| Compound | Symmetry | System | Functional | Volume [Å³ per atom] |
|---|---|---|---|---|
| orthorhombic CaO$_4$ScY | Pnma | - | DFT-HSE06 | 12.6 |
| orthorhombic Cu$_2$Se$_3$ | Fdd2 | - | DFT-r2SCAN | 21.2 |
| Ba7YbCu16O16 | I-42m | - | r²SCANh | 16.0 |
| tetragonal Cr$_3$Si$_4$ | I4/mmm | - | DFT-PBEsol | 11.6 |
| trigonal FeLaO$_6$Te | P312 | - | DFT-HSE06 | 13.5 |
| monoclinic Br$_6$GdTl$_3$ | C2 | - | r²SCAN+rVV10 | 38.0 |
| trigonal GeI$_6$Mn$_2$ | P-31m | - | r²SCAN+U+rVV10 | 34.5 |
| ScRh2Sn2 | P4/nmm | no spin | DFT-r2SCAN | 20.0 |
| hexagonal Cu$_2$LaRh$_3$ | P6/mmm | - | r²SCAN+rVV10 | 16.3 |
| tetragonal Nb$_4$Si$_3$V | I4/mcm | - | DFT-r2SCAN | 15.3 |
| rhombohedral Ni$_7$Th$_2$ | R-3m | - | DFT-r2SCAN | 14.4 |
| cubic TeTi$_7$ | Fm-3m | - | DFT-PBEsol | 16.8 |
| tetragonal La$_5$RuTe$_4$ | I4/m | - | r²SCAN+rVV10 | 32.9 |
| tetragonal CuSc$_2$Si$_2$ | P4/mbm | - | DFT-r2SCAN | 16.6 |
| orthorhombic Nb$_{13}$Ta$_3$ | Amm2 | - | DFT-r2SCAN | 18.0 |
| monoclinic N$_6$Sc$_5$Ti | C2/m | - | DFT-r2SCAN | 11.0 |